Formula; System; Functional; Remark; Thermochemical threshold E_th(0 K) [eV]
gas-phase DEA pathway of RuF2(CO) with RuF2⁻ as the ionic fragment and CO as the neutral fragment; -; ωB97M-V//ωB97X-D3(BJ); not checked against measurements; -1.09
gas-phase dissociative electron attachment e⁻ + Si(O)MeCl → SiOCl⁻ + CH3; -; PBE0-D3(BJ)//ωB97X-D3(BJ); not checked against measurements; 0.56
electron-induced heterolytic cleavage WHCl3 → WHCl2⁺ + Cl⁻ in the gas phase; -; B2GP-PLYP-D3(BJ)//ωB97X-D3(BJ); not checked against measurements; 8.88
the gas-phase dissociative electron attachment e⁻ + BMe(OH2) → B(OH2) + CH3⁻; -; B2GP-PLYP-D3(BJ)//ωB97X-D3(BJ); not checked against measurements; 3.90
electron-impact dissociative attachment of FeH2 gas forming FeH and H⁻; -; PBE0-D3(BJ)//ωB97X-D3(BJ); not checked against measurements; 2.18
electron-induced fragmentation of gas-phase LuS into S⁺, a neutral lutetium atom and 2 outgoing electrons; -; PBE0-D3(BJ)//ωB97X-D3(BJ); "not checked against measurements; includes a large, rough spin-orbit shift; an atom's spin-orbit lowering may be too small"; 15.66
the gas-phase dissociative ionization e⁻ + SiH2(nPr) → SiH2 + nPr⁺ (rearranged) + 2 e⁻; -; r2SCAN-D4//ωB97X-D3(BJ); not checked against measurements; 9.99
the gas-phase dissociative ionization e⁻ + GaH(NH3) → Ga(NH3) + H⁺ + 2 e⁻; -; B2GP-PLYP-D3(BJ)//ωB97X-D3(BJ); not checked against measurements; 16.33
F-atom loss on electron ionization of gaseous CF3NF2 (products: NF2CF2⁺ + F + 2 e⁻); parent molecule: pentafluoromethylamine; B2GP-PLYP-D3(BJ)//ωB97X-D3(BJ); this method's mean absolute error is over its lab check's limit; 14.00
reaction Ir(SiH3)(g) + e⁻ → Ir(g) + SiH3⁺(g) + 2e⁻; -; CCSD(T)//ωB97X-D3(BJ); not checked against measurements; 11.18
gas-phase dissociative electron attachment e⁻ + InMe2(nPr) → InMe2 + nPr⁻; -; PBE0-D3(BJ)//ωB97X-D3(BJ); not checked against measurements; 2.58
gas-phase dissociative electron attachment e⁻ + AlMe2(acac) → AlMe2 + acac⁻; acac: acetylacetonato; B2GP-PLYP-D3(BJ)//ωB97X-D3(BJ); not checked against measurements; 3.20
the gas-phase ion-pair formation e⁻ + TiF2(NH2) → TiF2⁺ + NH2⁻ + e⁻; -; PBE0-D3(BJ)//ωB97X-D3(BJ); not checked against measurements; 11.38
gas-phase dissociative electron attachment e⁻ + Ta(NtBu)(NH2)3 → Ta(NH2)3⁻ + NtBu; -; ωB97M-V//ωB97X-D3(BJ); not checked against measurements; 6.16
the gas-phase dissociative ionization e⁻ + HfH → Hf + H⁺ + 2 e⁻; -; r2SCAN-D4//ωB97X-D3(BJ); "not checked against measurements; an atom's spin-orbit lowering may be too small"; 16.41
the gas-phase dissociative electron attachment e⁻ + Se(OH)(OEt) → Se(OEt) + OH⁻; -; B2GP-PLYP-D3(BJ)//ωB97X-D3(BJ); not checked against measurements; 1.07
gas-phase dissociative ionization e⁻ + IrCp(NCMe) → Ir(NCMe)⁺ + Cp + 2 e⁻; NCMe: acetonitrile; PBE0-D3(BJ)//ωB97X-D3(BJ); not checked against measurements; 10.39
electron-impact dissociative attachment of VF3 gas forming VF2 and F⁻; -; CCSD(T)//ωB97X-D3(BJ); not checked against measurements; 1.89
gas-phase electron-impact dissociative ionization Mo(OH)3 + e⁻ → OH⁺ + Mo(OH)2 + 2e⁻; -; PBE0-D3(BJ)//ωB97X-D3(BJ); not checked against measurements; 17.31
electron-impact dissociative attachment of SiH2FBr gas forming SiHFBr and H⁻; -; r2SCAN-D4//ωB97X-D3(BJ); not checked against measurements; 3.05
the gas-phase ion-pair formation e⁻ + Ir(iPr-amd)(CO)2 → Ir(CO)2⁻ + iPr-amd⁺ (rearranged) + e⁻; iPr-amd: N,N'-diisopropylacetamidinato; ωB97M-V//ωB97X-D3(BJ); not checked against measurements; 8.24
electron-induced heterolytic cleavage ReF3 → ReF2⁺ + F⁻ in the gas phase; -; r2SCAN-D4//ωB97X-D3(BJ); not checked against measurements; 10.58
gas-phase dissociative electron attachment e⁻ + IMe → C5H7N2 (SMILES [CH2]n1[c-][n+](C)cc1) + H⁻; parent molecule: 1,3-dimethylimidazol-2-ylidene; ωB97M-V//ωB97X-D3(BJ); not checked against measurements; 3.28
gas-phase dissociative electron attachment e⁻ + GeMe3(CF3) → GeMe3 + CF3⁻; -; PBE0-D3(BJ)//ωB97X-D3(BJ); not checked against measurements; 1.87